Computed values

| Crystal | System | Functional | Remark | Result |
|---|---|---|---|---|
| splitting of surface-bound N2O into surface-bound NO and one nitrogen adatom on rhodium (111) precovered with methylcyclopentadienyl at an areal density of 1.9 nm⁻² | A = 1.57 nm² | r²SCAN+rVV10//rev-vdW-DF2 | the same calculation in rev-vdW-DF2 missed its lab check on clean surfaces' barriers; the slab's lower magnetic state isn't used | activation energy (E_a) relative to the adsorbed reactant state 0.32 eV; transition-state energy relative to the separately adsorbed products 2.20 eV; E_TS − E(gas-phase reactant) -0.69 eV |
| decomposition of surface-bound CF3 to surface-bound CF2 and fluorine adatom on Ir(100) | - | optB88-vdW//rev-vdW-DF2 | the same calculation in rev-vdW-DF2 missed its lab check | activation energy (E_a) relative to the adsorbed reactant state 0.27 eV |
| reaction Ru(Me-amd)2(CO)2* → Ru(Me-amd)2(CO)* + CO* on Ru(10-15) precovered with 5.9 O per nm² | 1.69 nm² cell, Me-amd: N,N'-dimethylacetamidinate | optB88-vdW//rev-vdW-DF2 | the same calculation in rev-vdW-DF2 missed its lab check on clean surfaces' barriers; the layer rearranges into a higher form than its reference, and a lower one may exist; the search may have missed a lower arrangement of the layer; only an estimate, as no saddle converged | activation energy (E_a) relative to the adsorbed reactant state 0.55 eV; E_TS − E(gas-phase reactant) -3.38 eV |